Calculated properties

| Formula | Symmetry | System | Functional | Remark | Result |
|---|---|---|---|---|---|
| γ-indium monoselenide | R3m | Au replacing In (site 2 of 2), 25% Au substitution | r2SCAN+rVV10 | - | average distance from the impurity site to the 4 nearest atoms 2.608 angstrom; relative change in volume per atom 4.334 % |
| Al$_{12}$CoMn | Amm2 | neutral antisite Mn on the Al sublattice (next to 9 Al and 2 Co), pure-element reservoirs, 42-atom supercell | r2SCAN+rVV10 | doubtful | formation energy E$_f$ -0.47 eV |
| Al (aluminum) | - | (0001) thin film, film thickness ~14 Å | hybrid DFT (HSE06) | - | workfunction 4.08 eV |
| VTa$_2$TiSi$_8$ | C2 | neutral Si monovacancy (next to 2 Si, 2 Ti and 2 V), supercell size: 36 atoms | MGGAC | - | D(E) averaged from about 0.4 eV below to about 0.4 eV above E$_F$ 0.370 states/eV per atom |
| MgC$_2$ (magnesium acetylide) | P4$_2$/mnm | (100) surface plane, 7.8-Å-thick slab | DFT (LDA) | - | calculated smallest valence-to-conduction band gap at the same k-point 2.798 eV |
| BiInNa$_2$I$_6$ | R3 | neutral Na monovacancy (site 2 of 2), pure-element reservoirs, 40-atom supercell | TM | doubtful: it includes the strain energy of another functional's geometry | formation energy E$_f$ 2.69 eV |
| MgTe (magnesium telluride) | P4$_2$/mnm | (100) surface plane, 15.5-Å-thick slab | HSEsol | - | valence band maximum below the vacuum level 6.67 eV |
| ordered TlBr$_{0.8}$I$_{0.2}$ (100) surface | C2/m | 6.8-Å-thick slab | hybrid DFT (HSE06) | - | nearest-neighbor distance averaged over all atoms 3.113 angstrom; separation of the film's two opposite outermost atomic planes 5.342 angstrom; shortest nearest-neighbor distance 3.074 angstrom |